## GeP, sheet, -0.5% biaxial strain in its plane
GLLB-SC results
electron effective mass m*: 0.28 m_0

## scandium hafnium tantalum oxide ScHf2TaO8 (space group I-4)
SCAN results
electron effective mass m*: 1.74 m_0

## tin zirconium lead oxide Sn2ZrPbO6 (space group P4/mmm)
DFT (PBEsol) results
electron effective mass m*: 0.25 m_0

## hafnium sulfide HfS2, sheet
WC results
electron effective mass m*: 0.40 m_0

## silver zinc gallium oxide AgZn2GaO4 (space group P2/m), external pressure of 6 GPa
PBE+D3 results
electron effective mass m*: 0.36 m_0

## double perovskite ScNaCs2Cl6
DFT (PBEsol) results
electron effective mass m*: 2.64 m_0

## gallium aluminum nitride GaAlN2 (space group Pmc21)
DFT (PBE) results
electron effective mass m*: 0.24 m_0

## Zr2HfGeO8 (space group P-4m2)
DFT (PBE) results
electron effective mass m*: 0.35 m_0

## PbCd3Se4 (space group R3m)
optB88-vdW results
electron effective mass m*: 0.18 m_0

## K2TiF6 (space group P-3m1), +1.5% shear strain between [11-20] and [1-100]
DFT (PBEsol) results
remark: doubtful
electron effective mass m*: 9.18 m_0

## Si5GeN8 (space group Pm), +3% biaxial strain in the (001) plane
PBE+D3 results
electron effective mass m*: 0.51 m_0

## GeSi11 (space group R3)
DFT (r2SCAN) results
electron effective mass m*: 0.27 m_0

## TiF2Cl2 (space group Cmmm)
DFT (LDA) results
remark: doubtful
electron effective mass m*: 1.36 m_0

## monoclinic RbTaO3 (space group C2/m), +2.4% uniaxial strain along [010]
DFT (PBEsol) results
remark: doubtful
electron effective mass m*: 2.62 m_0

## ZnSiCl6 (space group R-3)
DFT (PBE) results
electron effective mass m*: 0.53 m_0

## HgZn5Se6 (space group Pm), +2% biaxial strain in the (001) plane, other dimensions held
DFT (LDA) results
electron effective mass m*: 0.05 m_0

## HfSiC2 (space group P3m1)
DFT (LDA) results
electron effective mass m*: 0.59 m_0

## Ba3Si6N2O12 (space group P-3), -1% uniaxial strain along [1-100]
DFT (r2SCAN) results
electron effective mass m*: 0.51 m_0

## indium gallium phosphide In2GaP3 (space group P3m1), biaxial ε_∥ = +1.5%, (0001) plane
GLLB-SC results
electron effective mass m*: 0.11 m_0

## SnSiO4 (space group Imm2)
DFT (r2SCAN) results
electron effective mass m*: 0.71 m_0

## barium strontium zirconium oxide BaSrZr2O6 (space group P4/mmm), +2.4% uniaxial deformation along [001], cell otherwise fixed
DFT (PBEsol) results
electron effective mass m*: 0.49 m_0

## MnZrO3 (space group R-3), on the lattice of MnTiO3
DFT (r2SCAN) results
remark: doubtful
electron effective mass m*: 1.71 m_0

## scandium gallium aluminum oxide ScGa2AlO6 (space group R3)
DFT (PBE) results
electron effective mass m*: 0.38 m_0

## lithium lead titanium oxide Li2PbTiO4 (space group I-4m2), external pressure of 6 GPa
GLLB-SC results
remark: doubtful
electron effective mass m*: 1.02 m_0